Computed values

Tin-site molybdenum (MoSn) in rutile stannic oxide (P4₂/mnm) (charge 0, spin 1, about C2h symmetry, nucleus: Sn with 6 O at 2.06 to 2.07 Å, 3.72 Å from the atom with the most spin, mean of 2 alike) was studied in HSE06 hybrid DFT (remark: the isotropic part lacks core polarization), where its isotropic ¹¹⁹Sn hyperfine coupling a equals -84.0 MHz and its axial ¹¹⁹Sn hyperfine coupling b (A∥ = a + 2b) equals -2.29 MHz.